At the hybrid DFT (HSE06) level, V_O near the orthorhombic HfO$_{2}$(100)/amorphous Al$_{2}$O$_{3}$ interface (4.2 Å into the amorphous Al2O3 from interface 1, at a site bonded to 3 Al) (remark: one site in one model; a metastable level; this method missed its lab check; includes rebonding) shows an unrelaxed +1 → 0 transition level above the valence band of orthorhombic HfO$_{2}$ of 5.23 eV, a relaxation energy after the vertical transition from charge +1 to 0 of 1.63 eV, an unrelaxed 0 → +1 transition level above the valence band of orthorhombic HfO$_{2}$ of 1.42 eV, a relaxation energy after the vertical transition from charge 0 to +1 of 2.18 eV and a ΔQ (+1/0) of 6.9 amu^½ Å.